Computed values

formula  symmetry  case  experimental value  method  result
Al3In2GaP4As2  Cm  -  -  HSE06  mixing energy relative to In5GaP4As2 and Al5GaP4As2 in the Cm structure 11.14 meV/atom
ZnO(11-20)  R3m  8.1 Å film  ZnO (P63mc): ionisation energy 8 eV (approximate)  LDA  ionisation energy 5.92 eV